Relaxed structures from a DFT study of a free-standing 3.12 nm thick (001) film of WSi2 (I4/mmm); 24 atomic layers, both faces Si-terminated and cut 1.29 Å above the next W layer

They can include metastable forms, forms that only their symmetry keeps from distorting, and reference structures, such as a clean host or a free molecule. Many lattices were held, and may come from another functional.

A film (16 Si and 8 W atoms), relaxed in PBEsol:
24
Lattice="3.2138 0 0 0 3.2138 0 0 0 44.9" pbc="T T F"
Si 1.607 1.607 7.55
W 0 0 8.814
Si 1.607 1.607 10.079
Si 0 0 11.37
W 1.607 1.607 12.687
Si 0 0 13.97
Si 1.607 1.607 15.295
W 0 0 16.594
Si 1.607 1.607 17.884
Si 0 0 19.203
W 1.607 1.607 20.498
Si 0 0 21.791
Si 1.607 1.607 23.109
W 0 0 24.402
Si 1.607 1.607 25.697
Si 0 0 27.016
W 1.607 1.607 28.306
Si 0 0 29.605
Si 1.607 1.607 30.93
W 0 0 32.213
Si 1.607 1.607 33.53
Si 0 0 34.821
W 1.607 1.607 36.086
Si 0 0 37.35

A film (16 Si and 8 W atoms), relaxed in r2SCAN:
24
Lattice="3.2138 0 0 0 3.2138 0 0 0 44.9" pbc="T T F"
Si 1.607 1.607 7.569
W 0 0 8.816
Si 1.607 1.607 10.082
Si 0 0 11.375
W 1.607 1.607 12.686
Si 0 0 13.967
Si 1.607 1.607 15.299
W 0 0 16.593
Si 1.607 1.607 17.879
Si 0 0 19.206
W 1.607 1.607 20.497
Si 0 0 21.786
Si 1.607 1.607 23.114
W 0 0 24.403
Si 1.607 1.607 25.694
Si 0 0 27.021
W 1.607 1.607 28.307
Si 0 0 29.601
Si 1.607 1.607 30.933
W 0 0 32.214
Si 1.607 1.607 33.525
Si 0 0 34.818
W 1.607 1.607 36.084
Si 0 0 37.331
